DFT results

HSE12 gives monoclinic MgCu2SiS2TeSe (Cm, monoclinic) a ΔE_mix vs. Fmm2 MgCu2SiS2Se2 and Fmm2 MgCu2SiS2Te2 of 3.032 meV atom⁻¹.